DFT results

We ran HSE06 on r²SCAN geometries on an In atom (bonded to 5 O; 3.65 Å from the defect) at interstitial H (charge -1; as H on metal; nearest metals Zn at 1.6 Å, In at 2.3 Å, In at 2.6 Å, Ga at 3.4 Å and In at 3.6 Å) in amorphous In-Ga-Zn oxide (In:Ga:Zn = 2:2:1) (remark: such values missed their lab check, which had only other elements; a learned potential made the glass; usually not the lowest form at this charge) and found that its nuclear quadrupole interaction constant C_Q(¹¹⁵In) is -166 MHz.

We ran HSE06 on r²SCAN geometries on an In atom (bonded to 6 O; 3.85 Å from the defect) at an O vacancy holding one H (charge +1; as H on metal; the missing O was bonded to 1 In and 3 Zn; nearest metals Zn at 1.9 Å, Zn at 2.3 Å, In at 2.6 Å, Zn at 2.9 Å and Ga at 3.2 Å) in amorphous InGaZnO₄ generated with a cooling rate of 270 K/ps (remark: such values missed their lab check, which had only other elements; a learned potential made the glass; includes a lasting rearrangement of the glass) and found that its nuclear quadrupole interaction constant C_Q(¹¹⁵In) is 267 MHz.

We ran LAK on r²SCAN geometries on an In atom (neighbours O at 2.08, 2.11, 2.14, 2.16 and 2.24 Å; nearest metal In at 3.27 Å; 2.74 Å from the defect) at interstitial H (charge +1; as a hydroxyl; nearest metals In at 2.7 Å, In at 2.7 Å, In at 2.7 Å, In at 2.8 Å and In at 2.9 Å) in amorphous In2O3 (remark: such values missed their lab check, which had only other elements; a learned potential made the glass) and found that its nuclear quadrupole interaction constant C_Q(¹¹⁵In) is 80 MHz and its EFG tensor asymmetry is 0.61.

When an In atom (bonded to 5 O; 3.85 Å from the defect) at an O vacancy (charge +2; the missing O was bonded to 3 In and 1 Zn; nearest metals In at 2.4 Å, In at 2.5 Å, In at 2.6 Å, Zn at 2.8 Å and In at 3.5 Å) in amorphous indium gallium zinc oxide with an atomic ratio of In:Ga:Zn = 3:1:2 is calculated with LAK on r²SCAN geometries (remark: such values missed their lab check, which had only other elements; a learned potential made the glass), the nuclear quadrupole interaction constant C_Q(¹¹⁵In) is 347 MHz.

When an In atom (bonded to 6 O at 2.09 to 2.26 Å) in amorphous In-Ga-Zn oxide (In:Ga:Zn = 10:1:1) (defect-free, quenched sample 2) is calculated with LAK on r²SCAN geometries (remark: such values missed their lab check, which had only other elements; a learned potential made the glass), the nuclear quadrupole interaction constant C_Q(¹¹⁵In) is 192 MHz.

When an In atom (bonded to 5 O; 3.88 Å from the defect) at an O vacancy holding one H (charge -1; as H on metal; the missing O was bonded to 1 In, 1 Ga and 1 Zn; nearest metals Ga at 1.4 Å, In at 1.8 Å, Zn at 2.2 Å, In at 3.2 Å and Zn at 3.3 Å) in amorphous indium gallium zinc oxide with an atomic ratio of In:Ga:Zn = 4:2:3 is calculated with LAK on r²SCAN geometries (remark: such values missed their lab check, which had only other elements; a learned potential made the glass; it may ionize in a larger cell; metals trap two of the electrons, and in HSE06 such forms are almost never as stable as charge +1; the sign means little, as η is near 1), the nuclear quadrupole interaction constant C_Q(¹¹⁵In) is 211 MHz.

When an In atom (bonded to 5 O; 2.06 Å from the defect) at an O vacancy (charge 0; the missing O was bonded to 3 In and 1 Ga; nearest metals In at 2.1 Å, In at 2.1 Å, Ga at 2.2 Å, In at 2.4 Å and In at 2.6 Å) in amorphous indium gallium zinc oxide with an atomic ratio of In:Ga:Zn = 3:1:1 is calculated with HSE06 on r²SCAN geometries (remark: such values missed their lab check, which had only other elements; a learned potential made the glass; it may ionize in a larger cell), the nuclear quadrupole interaction constant C_Q(¹¹⁵In) is -218 MHz.

When an In atom (bonded to 5 O; 3.63 Å from the defect) at an O vacancy holding two H (charge 0; as two H on metals; the missing O was bonded to 3 In; nearest metals In at 1.9 Å, In at 2.1 Å, In at 2.1 Å, In at 3.7 Å and In at 3.7 Å) in amorphous ternary oxide containing indium and gallium in a mole ratio of 3 to 1 is calculated with HSE06 on r²SCAN geometries (remark: such values missed their lab check, which had only other elements; a learned potential made the glass), the nuclear quadrupole interaction constant C_Q(¹¹⁵In) is -296 MHz.